Formula; Space group; Functional; Remark; Result
Cr2NiSe2S2; C2/m, No. 12; DFT-r2SCAN; -; "largest atomic moment 2.70 μB; magnetisation 0.00 T; lead of parallel spins over the best other order -43.7 meV per magnetic atom"
Ni4V3P4; Pm, No. 6; DFT-r2SCAN; the magnetic order is undecided; "largest atomic moment 1.13 μB; magnetisation 0.26 T; size of the spin polarisation at Fermi level 48 %; lead of parallel spins over the best other order 3.6 meV per magnetic atom"
Ti6RuBi2; P-62m; DFT-r2SCAN; -; "largest atomic moment 0.50 μB; magnetisation 0.00 T; size of the spin polarisation at Fermi level 0.0 %; lead of parallel spins over the best other order -5 meV per magnetic atom"
CrTlSe2; R-3m, No. 166; r2SCAN+rVV10; -; "largest atomic moment 2.99 μB; magnetisation 0.38 T; size of the spin polarisation at Fermi level 78 %; lead of parallel spins over the best other order 6 meV per magnetic atom"